With r2SCAN with HSE06 band edges, we obtain for Ni on Ga's site in InGa3N4 in P3m1 (site 1b at 1/3 2/3 0.26) (remark: further charges may be stable) a (0/1-) CTL above the VBM of 1.38 eV and a (0/1-) CTL below the CBM of 0.48 eV. With r2SCAN, we obtain for Tl2PbCu(NO2)6(0 1 0) in Fmmm (terminated by a half-occupied layer of Tl2O4 over N, from the bulk band edges) an electron affinity χ of 4.96 eV. Calculations on Cr on Ga's site in ZnInGaO4 in R3m with DD-RSH-CAM yield a 0–0 transition energy for electron capture starting from charge state +1 of 2.76 eV, a Franck–Condon shift for electron capture at charge +1 of 1.52 eV, an average phonon energy for electron capture in charge state +1 of 90 meV, a Huang–Rhys factor S (lower bound, electron capture, q = +1) of 16.9, a classical nonradiative multiphonon (NMP) barrier for electron capture in charge state +1 of 0.25 eV and a PL peak position for radiative electron capture by the +1 charge state of 1.24 eV. Calculations on Mg on Cd's site in MgCdSi2As4 in I-4 (in the growth that favours it most) with r2SCAN with HSE06 band edges yield a formation energy with the Fermi level at midgap of -0.03 eV. With r2SCAN+rVV10 with HSE06 band edges, we obtain for a vacancy on the Te sublattice in CuGa3As2Te2 in P-4m2 (in the growth that favours it most) (remark: further charges may be stable) a formation energy in the -1 charge state with the Fermi level at the valence band maximum of 2.82 eV and a formation energy in the -2 charge state with the Fermi level at the valence band maximum of 3.02 eV. Calculations on a self-trapped hole in Ba2ScSbO6 in Fm-3m with r2SCAN yield a trapping energy E_trap of 0.27 eV, a level energy relative to the VBM (E − E_VBM) of 1.08 eV, a distortion energy E_dist of 0.81 eV and a barrier height for site-to-site hopping of 0.08 eV. With r2SCAN+rVV10 with HSE06 band edges, we obtain for F on Te's site in AgAlTeSe in I212121 a ZPL energy for hole capture by the -1 charge state of 1.10 eV, a lattice relaxation energy for hole capture by the -1 charge state of 0.28 eV, a mean energy of the phonons coupled to hole capture by a centre of charge -1 of 28 meV, a crossing-point barrier for nonradiative multiphonon hole capture by the center in charge state -1 of 0.59 eV, a luminescence band maximum for radiative capture of a hole by the defect with charge -1 of 0.82 eV and an emission FWHM at room temperature for hole capture in charge state -1 of 0.30 eV. Calculations on a neutral vacancy on the Sn sublattice in YPdSn in Pnma (Sn-rich) with r2SCAN yield a defect formation energy without geometry optimisation of 3.00 eV and a total magnetic moment change ΔM of 0.0 μ_B. With r2SCAN, we obtain for MgPd4Au3(1 1 4) in I4/mmm (terminated by MgPd4Au3 over MgPd4Au3) an electron work function of 4.95 eV. Calculations on a vacancy on the Sr sublattice in SrMg3SiN4 in I41/a with r2SCAN with HSE06 band edges (remark: further charges may be stable) yield a number of unpaired electrons (q = -1) of 1 and a number of unpaired electrons (q = -2) of 0.00. With r2SCAN with HSE06 band edges, we obtain for a vacancy on the Hf sublattice in CeHf3O8 in P1 (site 1a at 0.48 0.51 0.95) a number of unpaired electrons (q = -4) of 0.00. Calculations on a Zn-on-Li substitution in B1 LiH with r2SCAN with HSE06 band edges (remark: further charges may be stable) yield a (1+/1-) CTL above the VBM of 3.93 eV and a (1+/1-) CTL below the CBM of 0.04 eV. Calculations on Ca2InN(0 0 1) in Cmcm (terminated by Ca2InN over Ca2InN) with r2SCAN yield an out-of-plane displacement of outer indium atoms (positive away from the slab centre) of 0.12 Å and an out-of-plane displacement of outer nitrogen atoms (positive away from the slab centre) of -0.12 Å. Calculations on interstitial W in cubic Sc2O3 in Ia-3 with r2SCAN with HSE06 band edges (remark: further charges may be stable) yield a number of unpaired electrons (q = +6) of 0.00, a number of unpaired electrons (q = +5) of 1, a number of unpaired electrons (q = +4) of 2, a number of unpaired electrons (q = +3) of 3, a number of unpaired electrons (q = +1) of 1 and a number of unpaired electrons (q = 0) of 0.00. Calculations on a neutral vacancy on the Sn sublattice in thoreaulite (SnTa2O6) (Sn-rich) with r2SCAN yield a defect formation energy of 3.53 eV. With r2SCAN with HSE06 band edges, we obtain for a vacancy on the Sn sublattice in antiperovskite Ca3SnO in Pm-3m (remark: further charges may be stable) a (2+/1+) CTL above the VBM of 0.36 eV, a (2+/1+) CTL below the CBM of 0.01 eV, a (1+/0) CTL above the VBM of 0.37 eV and a (1+/0) CTL below the CBM of 0.00 eV. Calculations on a Cl-on-O substitution in minrecordite CaZn(CO3)2 with HSE06 (remark: further charges may be stable) yield a (1+/1-) CTL above the VBM of 4.14 eV and a (1+/1-) CTL below the CBM of 2.04 eV. With HSE06, we obtain for ordered Mg0.5Zn0.5O(1 1 0) in Pna21 (terminated by ZnO over MgO, from the bulk band edges) an IP of 6.88 eV. Calculations on orthorhombic ZnSb(0 1 0) (terminated by Zn over Sb) with r2SCAN yield a γ_surf of 0.42 J/m^2. Calculations on an isolated Pt impurity in face-centered cubic Pd with r2SCAN (remark: it replaces Pd) yield a heat of solution with respect to the pure elemental solute of -0.10 eV, an E_sol at the solubility limit of 0.02 eV, a volume change of the host lattice of 0.2 Å³ per solute atom and a magnetic moment of the solute atom of 0.5 μ_B. With r2SCAN, we obtain for cubic perovskite RbCdF3(2 1 0) (terminated by a half-occupied layer of RbF over CdF2) an energy of the lowest unoccupied surface state below the CBM of 0.34 eV and a direction-averaged surface stress (tensile positive) of 0.4 N/m. Calculations on an O self-interstitial in Te2SO7 in Pmn21 with HSE06 yield a (1+/0) CTL above the VBM of 1.32 eV, a (1+/0) CTL below the CBM of 3.64 eV, a (0/2-) CTL above the VBM of 2.06 eV and a (0/2-) CTL below the CBM of 2.90 eV. With HSE06, we obtain for Ca2CrNbO6(1 0 -1) in P21/c (terminated by 2 O over O, from the bulk band edges) an IP of 6.34 eV. With r2SCAN with HSE06 band edges, we obtain for orthorhombic LaScO3 in Pnma (remark: only lower bounds) a p-type limit of EF − EV of 0.78 eV and an n-type doping limit (E_CBM − EF) of 0.33 eV.